Simulation summary

Ti3Se2S4 (C2/m), at 1 GPa by BEEF-vdW → mean atomic volume 21 Å³/atom
3R-WS2, [11-20]–[1-100] shear strain: +3.6% by r2SCAN+D3(BJ) → calculated Eg^dir 1.968 eV [experiment: unstrained WS2 (3R, R3m): smallest direct gap = 2.06 eV (77 K, A exciton transition energy, exciton binding not added)]
FeGa2Si (P63/mmc) by DFT (PBEsol) → average DOS within approximately ±0.2 eV of the Fermi level 0.404 states/eV per atom
Mg3Zn3S5Se (P3m1) by DFT (PBEsol) (remark: without LO-TO splitting) → highest optical phonon frequency at Γ 406 cm^-1
Mg2HgZn2Se5 (R3m) by r2SCAN meta-GGA → calculated Eg^dir 1.077 eV
BaPdSiGe2 (I4mm) by PET-OMat-S (machine-learned potential) (remark: without LO-TO splitting) → highest optical phonon frequency at Γ 268 cm^-1
Zr2TiS3H3I3 (Cm) by rVV10 → electron band mass 1.22 m0
SrAl2S4 (I422), +1.6% biaxial strain parallel to (110), zero out-of-plane strain by r2SCAN meta-GGA → calculated Eg^dir 4.414 eV
TaWTi2S8 (P3m1) by r2SCAN+D3(BJ) → formation energy -1.3 eV atom⁻¹
Rb2AuCuSe2 (C2/m) by PET-OMAD-S (machine-learned potential) → bulk modulus B0 17 GPa
GeSiC2 (P-6m2), uniaxial strain ε = -1% along [11-20] by HSE06+D3(BJ) → calculated Eg^dir 2.367 eV, strain energy 2.099 meV/atom, axial stress under uniaxial loading (tensile positive) -4.804 GPa
RbTaSCl4 (C2), (010) plane strained biaxially by +1% by DFT (PBEsol) → mean atomic volume 28 Å³/atom
SiSn (P-6m2), (0001) plane strained biaxially by -2% by GFN1-xTB (tight binding) → mean atomic volume 27 Å³/atom
InAlS2 (Cm) by rVV10 → mean atomic volume 25 Å³/atom
Sn3NO4F3 (R3) by r2SCAN meta-GGA → mean atomic volume 17 Å³/atom
Cd2HgS2Se (P1) by HSE06+D3(BJ) (remark: doubtful: it includes the strain energy of another functional's geometry) → mixing enthalpy with respect to C2 Hg3S2Se and C2 Cd3S2Se 13.57 meV/atom